## TiCo3La4O12 (#2)
r²SCAN+U results
net spin moment: 0.05 μB per atom

## Sr2LuF7 (I4mm)
DFT (r2SCAN) results
net spin moment: 0.00 μB per atom

## La2ZnTiO6 (lanthanum zinc titanate) (#12)
hybrid DFT (HSE06) results
net spin moment: 0.00 μB per atom

## SnCo2Ti2Sb (#122)
DFT-PBE results
net spin moment: 0.00 μB per atom

## SiH2F2 (#215)
rev-vdW-DF2 results
net spin moment: 0.00 μB per atom

## Rb3AgTe2 (Ibam)
DFT-PBE results
net spin moment: 0.00 μB per atom

## HgBaTe (#216)
DFT-PBE results
net spin moment: 0.00 μB per atom

## RbLiTe (P63/mmc)
DFT (r2SCAN) results
net spin moment: 0.00 μB per atom

## BaMnO4 (barium manganate) (#141)
DFT-PBE results
net spin moment: 0.17 μB per atom

## Na4SiSe3S (#4)
DFT-PBE results
net spin moment: 0.00 μB per atom

## Os3Ni3W2 (#187)
DFT-PBE results
net spin moment: 0.00 μB per atom

## ThBaAs2 (#194)
r²SCAN+rVV10 results
net spin moment: 0.00 μB per atom